Simulation summary

With r2SCAN+rVV10 with HSE06 band edges, we obtain for an interstitial Li atom (Liᵢ) in beta-O₂Te (remark: further charges may be stable) an unpaired electron number in the q = +1 state of 0.00 and an unpaired electron number in the q = 0 state of 1. With r2SCAN+rVV10 with HSE06 band edges, we obtain for a Cu-on-In antisite defect (Cu_In) in AlCu₂InTe₄ (I4̄, no. 82) an unpaired electron number in the q = 0 state of 0.00, an unpaired electron number in the q = -1 state of 1 and an unpaired electron number in the q = -2 state of 0.00. Calculations on a vacant K site (Va_K) in CsHoK₂O₈P₂ (P3̄m1, no. 164) with r2SCAN with HSE06 band edges (remark: further charges may be stable) yield an unpaired electron number in the q = 0 state of 1 and an unpaired electron number in the q = -1 state of 0.00. Calculations on a vacant Co site (Va_Co) in skutterudite Co₂Ge₃S₃ (18f site at (0.0, 0.5, 0.76)) with r2SCAN with HSE06 band edges (remark: further charges may be stable) yield an unpaired electron number in the q = 0 state of 1.